First-principles data

Crystal & Symmetry & Case & measured & Method & Remark & Result \\
\hline
rhombohedral Ge$_{2}$SiC & R3m, no. 160 & at 3 GPa & - & PBE & - & ρ$_{calc}$ 4.890 g/cm^3; average nearest-neighbor distance 2.060 Å; minimum distance from C to its nearest neighbors 1.840 Å; longest C–X distance (X = first-shell neighbor) 2.045 Å \\
cubic SrZrO$_{3}$ & - & - & density = 5.48 g/cm³ (cubic, theoretical density), a = 4.154 Å (cubic perovskite, high-temperature phase, stable above 1360 K) & PBEsol & - & ρ$_{calc}$ 5.347 g/cm^3; average nearest-neighbor distance 2.236 Å; unit cell dimension a 4.130 Å; Zr-site bond length averaged over the 6 nearest neighbours 2.065 Å \\
tetragonal ZrS$_{2}$ (zirconium sulfide) & I4$_{1}$/amd, no. 141 & - & ZrS2 (C6 (CdI2 type), P-3m1): density = 3.87 g/cm³ (298 K) & PBE & - & ρ$_{calc}$ 3.542 g/cm^3; average nearest-neighbor distance 2.549 Å; unit cell dimension a 5.089 Å; c 11.25 Å; S-site bond length averaged over the 3 nearest neighbours 2.555 Å \\
GaP & P63/mmc & - & GaP (cubic -43m, F-43m): density = 4130 kg/m³ & PBE & - & ρ$_{calc}$ 4.818 g/cm^3; average nearest-neighbor distance 2.590 Å; unit cell dimension a 3.618 Å; c 6.123 Å; closest interatomic contact involving gallium 2.590 Å \\
cubic ThPt$_{2}$ intermetallic & Fd$\bar{3}$m, no. 227 & - & - & r2SCAN & - & ρ$_{calc}$ 17.41 g/cm^3; average nearest-neighbor distance 2.917 Å; unit cell dimension a 7.800 Å; Pt-site bond length averaged over the 6 nearest neighbours 2.758 Å \\
hexagonal WCrSb$_{2}$ (tungsten chromium antimonide) & P$\bar{6}$m2, no. 187 & - & - & PBE & not the ground state & ρ$_{calc}$ 10.12 g/cm^3; average nearest-neighbor distance 2.754 Å; unit cell dimension a 3.453 Å; c 7.620 Å; Cr-site bond length averaged over the 6 nearest neighbours 2.751 Å \\
hexagonal WC (tungsten carbide) & P6$_{3}$mc, no. 186 & - & WC (simple hexagonal, P-6m2): density = 15.7 g/cm³ & PBE & - & ρ$_{calc}$ 12.83 g/cm^3; average nearest-neighbor distance 1.985 Å; unit cell dimension a 3.124 Å; c 5.998 Å; C-site bond length averaged over the 4 nearest neighbours 2.048 Å \\
Mo3Nb3CN5 & P4mm & - & - & PBEsol & - & ρ$_{calc}$ 8.790 g/cm^3; average nearest-neighbor distance 2.150 Å; unit cell dimension a 3.017 Å; c 13.46 Å; Mo-site bond length averaged over the 6 nearest neighbours 2.178 Å \\
rock-salt InN & Fm-3m & - & InN (hexagonal, P63mc): density = 6.88 g/cm³ (298 K) & PBEsol & - & ρ$_{calc}$ 8.510 g/cm^3; average nearest-neighbor distance 2.325 Å; unit cell dimension a 4.650 Å; N-site bond length averaged over the 8 nearest neighbours 2.566 Å \\
tetragonal HfTa intermetallic & P4/mmm, no. 123 & - & - & PBE & - & ρ$_{calc}$ 14.66 g/cm^3; average nearest-neighbor distance 2.960 Å; unit cell dimension a 2.960 Å; c 4.648 Å; Hf-site bond length averaged over the 12 nearest neighbours 3.071 Å \\
cubic Ag$_{2}$CdPb intermetallic & Fm$\bar{3}$m, no. 225 & - & - & PBEsol & - & ρ$_{calc}$ 10.71 g/cm^3; average nearest-neighbor distance 2.998 Å; unit cell dimension a 6.925 Å; Ag-site bond length averaged over the 8 nearest neighbours 2.998 Å \\
hexagonal Ta$_{3}$V$_{7}$C$_{6}$ (tantalum vanadium carbide) & P$\bar{6}$2m, no. 189 & - & - & PBEsol & - & ρ$_{calc}$ 9.837 g/cm^3; average nearest-neighbor distance 2.194 Å; unit cell dimension a 6.440 Å; c 4.566 Å; C-site bond length averaged over the 11 nearest neighbours 2.383 Å \\
Zr2Si3C3Sn2 & R3m & - & - & PBE & - & ρ$_{calc}$ 5.137 g/cm^3; average nearest-neighbor distance 2.139 Å; unit cell dimension a 3.307 Å; c 55.30 Å; average distance from the Zr site to the atoms in its nearest-neighbour shell 2.814 Å \\
AuO2 & Fd-3m & - & - & PBE & - & ρ$_{calc}$ 7.571 g/cm^3; average nearest-neighbor distance 2.122 Å; unit cell dimension a 9.297 Å; Au-site bond length averaged over the 6 nearest neighbours 2.122 Å \\
rhombohedral ReLi$_{2}$Cl$_{6}$ (rhenium lithium chloride) & R$\bar{3}$, no. 148 & - & - & r2SCAN+rVV10 & not the ground state & ρ$_{calc}$ 3.607 g/cm^3; average nearest-neighbor distance 2.387 Å; unit cell dimension a 6.219 Å; c 17.02 Å; Li-site bond length averaged over the 3 nearest neighbours 2.473 Å \\
rhombohedral SnLa$_{2}$TiO$_{6}$ (tin lanthanum titanium oxide) & R$\bar{3}$, no. 148 & - & - & PBE & - & ρ$_{calc}$ 6.044 g/cm^3; average nearest-neighbor distance 2.116 Å; unit cell dimension a 6.069 Å; c 13.96 Å; Sn-site bond length averaged over the 6 nearest neighbours 2.452 Å \\